DFT results

At the HSE06 ΔSCF on r2SCAN geometries level, an O atom (of a hydroxyl; neighbours Zn at 2.15 Å (which has 5 O), In at 2.21 Å (6 O), In at 2.31 Å (5 O); H at 0.967 Å; 0.97 Å from the defect) at interstitial H (charge -1; as a hydroxyl; nearest metals Zn at 2.6 Å, In at 2.7 Å, In at 2.7 Å, Ga at 3.0 Å and Ga at 3.3 Å) in low-density amorphous InGaZnO$_{4}$ (5.24 g/cm³) (remark: a learned potential made the glass; metals trap two of the electrons, and in HSE06 such forms are almost never as stable as charge +1; includes a lasting rearrangement of the glass; without the cell's charged background, about 0.2 eV higher per unit of positive charge) shows a ΔE$_{B}$(O 1s) with respect to the pristine-film O average of 1.44 eV.

According to ωB97M-V//ωB97X-D3(BJ), the gas-phase dissociation TiCp2Me → TiCpMe + Cp (remark: not checked against measurements) has a bond dissociation energy at 0 K of 3.90 eV.

At the scalar-relativistic r2SCAN level, an isolated pair of neutral He and Sr atoms (lowest electronic state found, positive if the Sr end is positive) shows a dipole moment at a separation of 3.5 Å of -0.83 D and a dipole moment at a separation of 3.75 Å of -0.59 D.

According to hybrid DFT (HSE06), a complex of a B atom occupying a C lattice site and a B atom occupying a C lattice site in 3C-SiC (minimum-energy configuration at every charge state) (remark: a charge isn't stable at this strain; not checked against measurements) has an E$_{f}$(ε) − E$_{f}$(0) for charge state q = +1 with E$_{F}$ at the VBM, biaxial strain ε = +2% in the (001) plane, most favorable orientation of -363 meV and a formation enthalpy change of the defect in charge state +1 with uniaxial loading along [110] to -1% strain, preferred orientation, Fermi energy at the valence-band edge of -30 meV.

According to DFT (r2SCAN), an O vacancy near the interface of amorphous Al2O3 on amorphous SiO2 (2.1 Å into the amorphous Al2O3 from interface 2, at a site bonded to 3 Al) (remark: one site in one model; the glass itself may hold the carrier; the same calculation in HSE06 missed its lab check) has a (0/-2) charge transition level above the a-Al$_{2}$O$_{3}$ VBM of 4.29 eV.

At the RPBE//rev-vdW-DF2 level, the reaction OH* → H* + O* on Si-terminated ZrSi2(021) (axes c < a < b) shows an activation barrier relative to the adsorbed reactant of 1.17 eV.

According to LC-ωPBE-D3(BJ)/SMD//B3LYP-D4, bond-breaking attack by two HF on the Si–C bond of the low-k SiOCH model cluster Si(OH)$_{3}$–CH$_{3}$ in water (3 further explicit waters, etchant at 1 mol/L, its parts already together, an alternative to the lowest path found, dissociative path) (remark: this method missed its lab check; rough, as a constrained structure stands in for a saddle) has a Gibbs energy of activation at 25 °C taken as the largest increase from the reactants or any preceding minimum of 176.8 kJ/mol.

According to optB88-vdW//rev-vdW-DF2, Co(CO)$_{2}$(NO)/CoSi$_{2}$(111) (Si-terminated, Si precoverage 16.1 nm⁻²) (surface cell area 1.12 nm²) (remark: the same calculation in rev-vdW-DF2 missed its lab check on clean surfaces) has a formation energy referenced to solid Co and gas-phase CH$_{4}$, H$_{2}$O, NH$_{3}$ and H$_{2}$ of 5.50 eV.

According to hybrid DFT (HSE06), PdSbSe (P213) (r2SCAN structure) has an areal ballistic conductance for transport normal to the (001) plane of 0.281 ×10¹⁵ S/m², an areal ballistic conductance for transport normal to the (110) plane of 0.265 ×10¹⁵ S/m² and an areal ballistic conductance for transport normal to the (111) plane of 0.265 ×10¹⁵ S/m².

According to RPBE on rescaled r2SCAN geometries, C trapped at a vacancy in Rh (Fm-3m) (C next to 5 Rh, including the vacancy's formation, C taken from diamond) (remark: not checked against measurements) has an E$_{sol}$ (no ZPE) of 2.07 eV.

At the r2SCAN+rVV10 level, (cyclopentadienyl)tris(dimethylamido)hafnium adsorbed on a full inhibitor layer of 1-hexyne (bound by BuCCH → C6H9* + ½ H2; 6.1 per nm²) on bare Cu(111) (1.48 nm² cell) shows a shortest distance from the molecule's C to an inhibitor's H of 2.74 angstrom, a height of the precursor Hf atom above the topmost heavy atom of the undisturbed layer of 4.5 angstrom and a Bader charge of the adsorbate of 0.01 e.

At the harmonic transition-state theory on rev-vdW-DF2 level, the reaction Ru(PhEt)(chd)* → Ru(cyclo[C(CHCH3)CHCHCHCHCH])(chd)* + H* on Ru(0001) precovered with 1.3 PhEt per nm² (1.59 nm² cell, PhEt: ethylbenzene, chd: 1,3-cyclohexadiene) (remark: this method missed its lab check on clean surfaces' barriers; may be too fast, as any rise to the separated fragments isn't counted) shows a log10 k$_{fwd}$ (s⁻¹) at 200 °C of 10.5, a log10 k$_{fwd}$ (s⁻¹) at 300 °C of 10.9 and a log10 k$_{fwd}$ (s⁻¹) at 400 °C of 11.3.

At the RPBE//r2SCAN+rVV10 level, the removal of one surface atom as SiO(g) on Si0.5Ge0.5(100)-(2×1), with one H on each dimer atom, after adsorbing 13.1 O per nm² (1.23 nm² cell) (remark: not checked against measurements; a rebuilt layer, which a real surface needn't reach; an upper bound; one random arrangement of the alloy) shows a removal energy at the easiest site found, with any ligands taken from the surface of 4.36 eV.

According to ωB97M-V//ωB97X-D3(BJ), the gas-phase dissociative ionization e⁻ + InCl(NMe3) → In(NMe3) + Cl⁺ + 2 e⁻ (remark: not checked against measurements) has a thermochemical threshold at 0 K of 17.62 eV.

According to PBEsol on r2SCAN+rVV10 geometries, a free-standing (-111) film of 6 cation layers cut from monoclinic (P21/c) HfO2 (bare, doped with 1 Ti for Hf per 44 Å² cell, dopants in the middle layers) (remark: not checked against measurements) has a solution energy with chemical potentials set by rutile TiO$_{2}$ and m-HfO$_{2}$ of 0.280 eV per Ti and an unsigned change in vacuum-level step relative to the undoped film of 0.10 eV.

At the r2SCAN+rVV10 level, interstitial Cl in 1T-HfS2 (P-3m1) shows a nearest-neighbour Cl–Hf distance, charge state -1 of 2.54 angstrom.